Calculated properties

Formula, Space group, System, Theory, Remark, Average DOS within approximately ±0.4 eV of the Fermi level [states/eV per atom]
CoNiAsP, "P3m1, no. 156", "(1,1) superlattice", PBEsol, -, 0.636
TiMoS4, "P-6m2, no. 187", -, PBE, doubtful, 0.215